Simulation summary

rev-vdW-DF2 gives an ordered monolayer of the amine C18H39N (R-NH2 → RNH2*, R = octadecyl) on bare Cu(111) substrate (coverage 4.55 molecules nm⁻², 1 per surface cell) (remark: not checked against measurements) a reaction energy per molecule (from the uncoated surface and the gas, negative if favourable) of -2.02 eV, a reaction energy per area (from the uncoated surface and the gas, negative if favourable) of -9.2 eV/nm² and a work function of the uncoated surface of 5.09 eV.